DFT results

1. Fe6Ge2C [P4/mmm]: DFT (r2SCAN) distance between the nearest iron and carbon atoms 1.93 Å, Fe–Fe nearest-neighbor distance 2.50 Å, distance between the nearest iron and germanium atoms 2.57 Å
2. C18H12N6O4Zn [C2]: r2SCAN+rVV10 distance between the nearest carbon and hydrogen atoms 1.08 Å, distance between the nearest carbon and oxygen atoms 1.24 Å, distance between the nearest carbon and nitrogen atoms 1.31 Å, C–C nearest-neighbor distance 1.38 Å, distance between the nearest zinc and oxygen atoms 1.92 Å
3. calcium chromium ruthenium oxide Ca2CrRuO6 [P21/c]: r2SCAN+U distance between the nearest ruthenium and oxygen atoms 1.95 Å, distance between the nearest chromium and oxygen atoms 1.96 Å, distance between the nearest calcium and oxygen atoms 2.32 Å
4. potassium platinum gold oxide K5PtAuO2 [P4/mmm]: r2SCAN+rVV10 distance between the nearest platinum and oxygen atoms 2.04 Å, distance between the nearest potassium and oxygen atoms 2.49 Å, distance between the nearest potassium and gold atoms 3.70 Å
5. francium telluride Fr2Te [Fm-3m]: r2SCAN+rVV10 distance between the nearest francium and tellurium atoms 3.90 Å
6. Yb2CuGe4O12 [P-1]: DFT (r2SCAN) distance between the nearest germanium and oxygen atoms 1.73 Å, distance between the nearest copper and oxygen atoms 1.95 Å, distance between the nearest ytterbium and oxygen atoms 2.21 Å
7. Li2Mn2OF6 [P-1]: r2SCAN+U distance between the nearest manganese and fluorine atoms 1.85 Å, distance between the nearest manganese and oxygen atoms 1.89 Å, distance between the nearest lithium and fluorine atoms 1.90 Å
8. cesium barium niobium oxide Cs2BaNb2O7 [C2/m]: DFT (r2SCAN) distance between the nearest niobium and oxygen atoms 1.84 Å, distance between the nearest barium and oxygen atoms 2.84 Å, distance between the nearest cesium and oxygen atoms 2.91 Å
9. cesium copper americium selenide CsCuAm2Se4 [Cmcm]: r2SCAN+rVV10 distance between the nearest copper and selenium atoms 2.42 Å, distance between the nearest americium and selenium atoms 2.88 Å, distance between the nearest cesium and selenium atoms 3.46 Å
10. Sc2At2Cl [C2/m]: r2SCAN+rVV10 distance between the nearest scandium and chlorine atoms 2.48 Å, distance between the nearest scandium and astatine atoms 2.95 Å
11. Rh-Pd compound Rh3Pd [P4/mmm]: DFT (r2SCAN) Rh–Rh nearest-neighbor distance 2.66 Å, Pd–Pd nearest-neighbor distance 2.70 Å
12. Sc-Zr-Au-In compound ScZrAuIn [P4mm]: DFT (r2SCAN) distance between the nearest scandium and gold atoms 2.90 Å, distance between the nearest zirconium and gold atoms 2.99 Å, distance between the nearest zirconium and indium atoms 3.13 Å
13. V-Rh-Sn compound V12RhSn3 [Pmmm]: DFT (r2SCAN) V–V nearest-neighbor distance 2.26 Å, distance between the nearest vanadium and rhodium atoms 2.65 Å, distance between the nearest vanadium and tin atoms 2.73 Å
14. SrZn2AlSn [I4mm]: DFT (r2SCAN) distance between the nearest zinc and aluminum atoms 2.60 Å, distance between the nearest aluminum and tin atoms 2.73 Å, distance between the nearest strontium and aluminum atoms 3.42 Å
15. Ag-In-Bi compound Ag6InBi [P-6m2]: DFT (r2SCAN) Ag–Ag nearest-neighbor distance 2.88 Å, distance between the nearest silver and indium atoms 2.99 Å, distance between the nearest silver and bismuth atoms 3.05 Å
16. Ba-Ga-Al compound Ba2Ga3Al5 [P-4m2]: DFT (r2SCAN) distance between the nearest gallium and aluminum atoms 2.65 Å, Ga–Ga nearest-neighbor distance 2.68 Å, Al–Al nearest-neighbor distance 2.72 Å, distance between the nearest barium and gallium atoms 3.47 Å
17. cesium magnesium antimonide CsMg4Sb3 [P4/mmm]: r2SCAN+rVV10 distance between the nearest magnesium and antimony atoms 2.81 Å, distance between the nearest cesium and antimony atoms 4.08 Å
18. Sr-Mg-Pt-Ga compound SrMgPt2Ga4 [Amm2]: DFT (r2SCAN) distance between the nearest platinum and gallium atoms 2.57 Å, distance between the nearest magnesium and platinum atoms 2.79 Å, distance between the nearest strontium and platinum atoms 2.82 Å
19. cesium copper rhodium fluoride CsCuRhF6 [Imma]: r2SCAN+U distance between the nearest copper and fluorine atoms 1.89 Å, distance between the nearest rhodium and fluorine atoms 1.97 Å, distance between the nearest cesium and fluorine atoms 3.06 Å
20. Zr-Ti compound ZrTi [Pnma]: DFT (r2SCAN) distance between the nearest zirconium and titanium atoms 2.98 Å
21. molybdenum chromium phosphide MoCrP2 [P63/mmc]: DFT (r2SCAN) distance between the nearest chromium and phosphorus atoms 2.42 Å, distance between the nearest molybdenum and phosphorus atoms 2.46 Å
22. Ru2Si3 [Pbcn]: DFT (r2SCAN) distance between the nearest ruthenium and silicon atoms 2.32 Å
23. scandium chloride ScCl5 [P2/m]: r2SCAN+rVV10 Cl–Cl nearest-neighbor distance 1.99 Å, distance between the nearest scandium and chlorine atoms 2.49 Å
24. lanthanum rhodium germanide La4RhGe3 [Pmm2]: DFT (r2SCAN) distance between the nearest rhodium and germanium atoms 2.66 Å, Ge–Ge nearest-neighbor distance 2.71 Å, distance between the nearest lanthanum and rhodium atoms 2.78 Å, distance between the nearest lanthanum and germanium atoms 3.10 Å